{"formula": "LaNiSi", "sg": "#187", "xc": "r2SCAN meta-GGA", "formation energy [eV per atom]": -0.72}